Simulation summary

We ran HSE12 on TiAsH (F-43m) (remark: doubtful) and found that its calculated band gap E_g is 0.23 eV. When Al₆Cd₂ZnW₃ (Fmmm) is calculated with r²SCAN+SOC, the D(E) averaged from about 0.4 eV below to about 0.4 eV above E_F is 0.114 states/eV per atom and the mixing energy relative to WZnAl₂ and WCdAl₂ in the I4/mmm structure is 11.58 meV atom⁻¹. When Ir₂Ti₂Ca (I4/mmm) is calculated with PET-OMat-S (machine-learned potential), the volume per atom is 19.7 A^3/atom. When SnZnZr₄ (I422) is calculated with DFT-r2SCAN, the density ρ is 7.035 g/cc, the average nearest-neighbour interatomic distance is 2.861 Å, the cell length a is 6.853 Å, the c lattice constant is 5.518 Å and the average of the 10 shortest interatomic distances from the Zn site is 2.913 Å. When CoFeTiSi (F4̄3m) (on the lattice of CrFeCoSi) is calculated with DFT-PBEsol, the lowest optical-branch frequency at the BZ center (negative for an imaginary mode) is 273.2 cm-1. When Cr₃VB₈ (P6/mmm) is calculated with MACE-MPA-0 (machine-learned potential), the Hill-averaged shear modulus G_H is 197.3 GPa, the Young's modulus (Voigt–Reuss–Hill average) is 471.9 GPa, the C11 is 622.5 GPa, the C12 is 130.9 GPa, the C13 is 109.2 GPa and the C33 is 424.2 GPa. We ran DFT-PBEsol on ZnHg₂MgTe₄ (P4̄m2) (on the lattice of CdHg2ZnTe4) (remark: without LO-TO splitting) and found that its top zone-centre optical mode is 267 cm-1. We ran DFT-HSE06 on TaPd2 (Cmcm) (remark: doubtful) and found that its bulk modulus K is 228 GPa.